We ran r2SCAN on ZnI2·H2O (P21, monoclinic) and found that its E_f is -0.85 eV per atom.

We ran PBEsol on HfW2B4 (Immm, orthorhombic) and found that its E_f is -0.67 eV per atom.

When GaBr2 (Pnna, orthorhombic) is calculated with r2SCAN+rVV10, the E_f is -0.82 eV per atom.

We ran r2SCAN+rVV10 on ThSi2-type BaGe2 (I41/amd, tetragonal) and found that its E_f is -0.61 eV per atom.

We ran r2SCAN on UFe3B2 (P6/mmm, hexagonal) and found that its E_f is -0.24 eV per atom.

When RaHfS3 (I4/mcm) is calculated with r2SCAN+rVV10, the E_f is -2.14 eV per atom.

We ran r2SCAN+rVV10 on KAlHF3 (P4bm) and found that its E_f is -2.82 eV per atom.

We ran r2SCAN on YRh3C (Pm-3m) and found that its E_f is -0.54 eV per atom.

We ran r2SCAN on La2Ni3Ru3B4 (P6/mmm, hexagonal) and found that its E_f is -0.37 eV per atom.

When InGaS (P-3m1, trigonal) is calculated with r2SCAN+rVV10, the E_f is -0.39 eV per atom.

When ScOF (Pmmn) is calculated with r2SCAN+rVV10, the E_f is -4.07 eV per atom.

When LiMgIn4 (P4/mmm, tetragonal) is calculated with r2SCAN, the E_f is -0.17 eV per atom.